According to r2SCAN ΔSCF on r2SCAN+rVV10 geometries, a surface O atom (bonded to Si, and to Hf of the adsorbate; 0.3 Å below the adsorbate-free surface's top heavy atom) beside the adsorbed product of the step O-HfCl3* + H2Se → O-HfCl2(SeH)* + HCl (earlier: HfCl4 binds at O-H and loses Cl as HCl) on (101) surface of α-cristobalite SiO2 with a single-silanol density of 4.9 nm⁻² (adsorbate coverage of 0.61 per nm²) (remark: its lab check passed, but had no case like this; the product may have lower forms) has an O 1s core-level binding energy (CLBE, from the surface's pre-adsorption vacuum level, aligned to one measured peak) of 537.16 eV, an EB(O 1s) − EB(substrate O 1s) of -0.82 eV, an O 1s initial-state shift vs. the substrate line of -0.11 eV and an O 1s XPS shift due to final-state effects, measured from the substrate's own peak of -0.71 eV.